First-principles data

A neutral In-on-Ga antisite (site 3 of 3) in Ba2In3Ga4Sn (space group P-4m2) (30-atom cell) was studied in DFT-r2SCAN, where its average outward displacement of the defect's nearest neighbors equals 0.101 Å and its maximum host-atom displacement equals 0.120 Å. Within DFT-r2SCAN, a neutral silicon vacancy defect (site 2 of 2) in orthorhombic V$_{12}$NiSi$_3$ (space group Pmmm, orthorhombic) (simulation box of 32 atoms) is found to have an average outward displacement of the defect's nearest neighbors of 0.044 Å and a maximum host-atom displacement of 0.104 Å. Within DFT-r2SCAN, a neutral Zr-on-Ge antisite in Zr3Ge (space group P1) (32-atom cell) is found to have an average outward displacement of the defect's nearest neighbors of 0.083 Å and a maximum host-atom displacement of 0.293 Å. Within DFT-r2SCAN, a neutral nickel vacancy defect (next to 4 Co and 8 Ni) in monoclinic Co$_3$Pd$_2$Ni$_5$ (space group Cm, monoclinic) (simulation box of 30 atoms) is found to have an average outward displacement of the defect's nearest neighbors of -0.029 Å and a maximum host-atom displacement of 0.062 Å. Within DFT-r2SCAN, a neutral O vacancy in BaMgO2 (space group P3121) (36-atom cell) is found to have an average outward displacement of the defect's nearest neighbors of -0.043 Å and a maximum host-atom displacement of 0.171 Å. Within DFT-r2SCAN, a neutral zirconium vacancy defect (15-fold site) in orthorhombic Zr$_3$PtN (space group Cmcm, orthorhombic) (simulation box of 30 atoms) (remark: doubtful: a label or description may not fit the structure that was computed) is found to have an average outward displacement of the defect's nearest neighbors of 0.184 Å. A neutral lanthanum vacancy defect (next to 2 As, 3 S and 1 Se) in monoclinic ordered La$_3$AsSe$_{0.5}$S$_{1.5}$ (space group C2/m, monoclinic) (simulation box of 36 atoms) was studied in DFT-r2SCAN, where its average outward displacement of the defect's nearest neighbors equals 0.066 Å and its maximum host-atom displacement equals 0.125 Å. Within DFT-r2SCAN, a neutral lanthanum-on-rhodium antisite in tetragonal LaRh$_2$Cu$_4$ (space group I4/mmm, tetragonal) (simulation box of 28 atoms) is found to have an average outward displacement of the defect's nearest neighbors of 0.142 Å and a maximum host-atom displacement of 0.205 Å.